Q: What does r2SCAN+rVV10 give for InMe3 adsorbed on W(110), with half a layer of O in threefold hollows (2×1) (non-dissociative adsorption, θ = 0.88 nm⁻²) (remark: at best metastable, as a reacted form is lower in r2SCAN+rVV10)?
A: The deformation energy of the surface is 0.04 eV, the deformation energy of the adsorbate is 0.07 eV, the adsorbate-surface interaction energy relative to the deformed fragments is -1.03 eV and the non-local dispersion part of the adsorption energy is -0.51 eV.

Q: What does ωB97M-V without VV10//ωB97X-D3(BJ) give for gaseous GaCl3(thf) (name: trichloro(tetrahydrofuran)gallium) (remark: not checked against measurements)?
A: The mean static electronic polarizability ⟨α⟩ is 17.5 Å³.

Task: estimate the r2SCAN on HSE06 geometries result for the N–N complex (NO–NO) in monoclinic hafnium(IV) oxide (charge +2, spin 1, on the O site with 3 Hf at a mean 2.08 Å and the O site with 3 Hf at a mean 2.08 Å, about C1 symmetry, nucleus: N with 1 N at 1.27 Å and 3 Hf at 2.26 to 2.35 Å, part of the defect, 1.27 Å from the atom with the most spin) (remark: in a test radical the isotropic part was over 25% off the all-electron value).
Answer: isotropic hyperfine parameter A_iso of ¹⁴N 19.0 MHz and ¹⁴N anisotropic hyperfine constant b (A∥ = a + 2b) -9.75 MHz

Task: estimate the r2SCAN-D4//ωB97X-D3(BJ) result for the gas-phase protolysis MoF6 + H2O2 → Mo(OOH)F5 + HF (remark: the same calculation in ωB97M-V missed its lab check on activation energies).
Answer: enthalpy barrier at 298 K with respect to the free reactants on the singlet potential energy surface 30.2 kJ mol⁻¹

Q: What does HISS give for an O vacancy with added 2 H near the interface of amorphous Al2O3 on amorphous InGaZn4O7 (1.0 Å into the amorphous InGaZn4O7 from interface 1) (remark: one site in one model; one charge is only metastable; the glass itself may hold the carrier; the same calculation in HSE06 missed its lab check)?
A: The +2/0 CTL referenced to the VBM of amorphous InGaZn4O7 is 3.56 eV.

Q: What does transition-state theory on optB88-vdW//r2SCAN+rVV10 give for the reaction toluidine → C7H8N* + H* (by C-H scission, on the surface's metal atoms; toluidine = p-toluidine) on bare TiN(100) (1.16 nm² cell, gas at 10 Pa) (remark: r2SCAN+rVV10 missed its lab check on sticking probabilities; assumes that the H is carried off)?
A: The log10 of the net rate per site in s⁻¹ at 150 °C, ignoring competing reactions is -4.3, the log10 of the net rate per site in s⁻¹ at 250 °C, ignoring competing reactions is -1.8, the log10 of the net rate per site in s⁻¹ at 350 °C, ignoring competing reactions is -1.6 and the log10 of the net rate per site in s⁻¹ at 450 °C, ignoring competing reactions is -1.5.

Task: estimate the r2SCAN-D4//PBE0-D3(BJ) result for the gas-phase reaction C2H2 → CHC + H.
Answer: 298 K enthalpy of reaction 544.4 kJ mol⁻¹

Q: What does RPBE//rev-vdW-DF2 give for the CHC(O)CC(C)O + O → CC(O)CC(C)O + OH reaction with all species adsorbed on Mo(321) (remark: not checked against measurements)?
A: The ΔE_rxn (species adsorbed separately) is 0.70 eV.

Task: estimate the ωB97M-V//ωB97X-D3(BJ) result for the gas-phase dissociation SiF(OMe)⁻ → SiF⁻ + OCH3 (remark: not checked against measurements; the ion is at best metastable).
Answer: reaction energy for dissociation at 0 K 4.13 eV

Task: estimate the TASK on r2SCAN geometries result for P-substituted Si3Ge (P-4m2 host, 2.08% P occupancy of the Si sites, 7.5×10²⁰ dopants per cm³) (ordered alloy, periodic array of neutral dopants, site beside 4 Si, at the undoped r2SCAN lattice, site symmetry -42m, no spin-orbit coupling) (remark: the same calculation in HSE06 missed its lab check; another form is close in energy, and other methods may prefer it).
Answer: calculated band gap change of the undoped host at the same electron concentration in a jellium background -0.025 eV

Task: estimate the RPBE//r2SCAN+rVV10 result for the reaction Ba* + 2 F* + HI(g) → Ba vacancy + BaFI(g) + HF(g) at a top Ba atom (originally bonded to 7 F) on BaF2(111) (1.48 nm² cell) (remark: r2SCAN+rVV10 missed its lab check on which materials etch).
Answer: overall reaction energy per removed atom 3.95 eV

Task: estimate the rev-vdW-DF2//r2SCAN+rVV10 result for the reaction Si-H* + Si(OEt)4 → Si-Si(OEt)3* + EtOH (ligand exchange on a hydrogen-ended surface) on H-passivated Si(100)-(2×1), each dimer atom bonded to one H (in-plane supercell area 1.18 nm²) (remark: not checked against measurements; crowded by its periodic images; the saddle covers only part of the step).
Answer: activation energy from the adsorbed state 1.94 eV, ΔE‡ measured from the infinitely separated reactants 1.38 eV, backward barrier from the adsorbed products 1.11 eV and maximum uphill energy along the full pathway through desorption, from any state to any later one 1.94 eV

Q: What does PBEsol ΔSCF on HSE06 geometries give for an N atom (bonded to 3 Si at 1.72 to 1.91 Å; 1.9 Å from the defect's centre; 5.0 Å into the amorphous Si3N4 from the interface) at a Si dangling bond (backed by three N) (charge -1; 6.9 Å into the amorphous Si3N4 from the interface) in a stack of Si3N4 capped with SiO2 (remark: atoms' shifts narrowly missed their lab check; one small model of the interface)?
A: The N 1s binding energy shift relative to the average inside the defect-free amorphous Si3N4 is -1.10 eV, the ΔE_init(N 1s) relative to the mean binding energy inside defect-free a-Si3N4 is -0.78 eV and the N 1s binding energy shift arising from final-state effects, relative to the average line inside the amorphous Si3N4 in the absence of the defect is -0.32 eV.

Task: estimate the r2SCAN-D4/SMD//B3LYP-D4 with 12 explicit outer waters result for the acid dissociation [NbO(OH)(H2O)4]²⁺ ⇌ [NbO(OH)2(H2O)3]⁺ + H⁺ in water (remark: the same calculation in ωB97M-V/SMD missed its lab check; the method's mean absolute error on like measurements is 2.6 log units).
Answer: −log₁₀ Ka (T = 25 °C) -1.4

Task: estimate the transition-state theory on rev-vdW-DF2//r2SCAN+rVV10 result for pentakis(dimethylamido)tantalum adsorbed on a full inhibitor layer of acetic acid (bound by AcOH → C2H3O2* + ½ H2; 7.6 per nm²), less one molecule per cell, on bare Ru(0001) (1.57 nm² cell, gas at 10 Pa) (remark: not checked against measurements; with estimated vibrations).
Answer: log10(θ) at adsorption-desorption equilibrium for the intact molecule, 250 °C, reactions ignored -11.7

Q: What does PBEsol + Landauer transport give for NiAl (CsCl structure) Σ3 (112)[1-10] STGB containing Mn substituted for Ni (solute coverage of 2.49 nm⁻²) (remark: the same calculation in r2SCAN missed its lab check on pure metals' clean boundaries; what a magnetic solute adds depends strongly on the functional; may not be converged)?
A: The RA_↑ is 0.636 fΩ m² and the spin-down specific resistance is 1.48 fΩ m².